| compound | case | functional | minimum B–Ga interatomic distance in charge state 0 [Å] | Δr(B) from the lattice site, q = 0 [Å] | minimum B–Ga interatomic distance in charge state -1 [Å] | Δr(B) from the lattice site, q = -1 [Å] | minimum B–Ga interatomic distance in charge state -2 [Å] | Δr(B) from the lattice site, q = -2 [Å] |
|---|---|---|---|---|---|---|---|---|
| zinc-blende GaP | boron-for-phosphorus substitution | DD-RSH-CAM | 2.07 | 0.09 | 2.08 | 0.04 | 2.07 | 0.03 |